First-principles data

DFT-LDA gives the (100) surface of YScAs [P4/nmm] (8.1 Å film) a mean density of states in a window of roughly ±0.2 eV centred on EF of 1.161 states/eV per atom.
DFT (PBEsol) gives the (112̄0) face of BaCa₂Zn₂Ga₂ [R3̄m] (6.8-Å-thick slab) a mean density of states in a window of roughly ±0.2 eV centred on EF of 0.863 states/eV per atom.
DFT (PBEsol) predicts that the (1 1 0) face of VMnFeAl [F4̄3m] (4.0-Å-thick slab) (remark: doubtful) has a mean density of states in a window of roughly ±0.2 eV centred on EF of 0.863 states/eV per atom, a spin polarization near EF of -41.42 % and a largest single-site spin moment (m_max) of 2.268 μB.
N12 predicts that the (1 0 0) face of BaMgAg [I4/mmm] (9.4-Å-thick slab) (remark: doubtful) has a mean density of states in a window of roughly ±0.2 eV centred on EF of 0.718 states/eV per atom.
vdW-DF2 predicts that the (1 0 0) face of Ta₂NbGe₂ [P4/mbm] (3.4-Å-thick slab) has a mean density of states in a window of roughly ±0.2 eV centred on EF of 1.247 states/eV per atom.
HSE06 hybrid DFT gives Sr₂PdAg [Fm3̄m] a mean density of states in a window of roughly ±0.2 eV centred on EF of 0.441 states/eV per atom and a ⟨vF⟩ of 7.187 10⁵ m/s.
DFT-LDA predicts that the (1 1 0) face of Ta₂Mo₃ [P4/mmm] (4.5-Å-thick slab) (remark: doubtful) has a mean density of states in a window of roughly ±0.2 eV centred on EF of 1.437 states/eV per atom.
HSE06 hybrid DFT predicts that the (101̄0) face of Sc₃PtZn₃Si₂ [P6̄2m] (11.3-Å-thick slab) has a mean density of states in a window of roughly ±0.2 eV centred on EF of 0.264 states/eV per atom.
HSE06 hybrid DFT gives the (11-20) surface of Mg4PtPdGe2 [P-6m2] (4.4 Å film) a mean density of states in a window of roughly ±0.2 eV centred on EF of 0.260 states/eV per atom.
HSE06 hybrid DFT predicts that a film with its surfaces parallel to the (110) planes of Ca₅PdAu₄ (approximately 8 Å thick, with Ag on the outermost Au sites) has a mean density of states in a window of roughly ±0.2 eV centred on EF of 0.475 states/eV per atom.
WC gives the (0 1 0) face of TiMoAl₂ [Imm2] (12.6-Å-thick slab) a mean density of states in a window of roughly ±0.2 eV centred on EF of 0.710 states/eV per atom.
r2SCAN+SOC predicts that the (001) surface of TiTaSn [I4/mmm] (7.3 Å film) has a mean density of states in a window of roughly ±0.2 eV centred on EF of 0.674 states/eV per atom.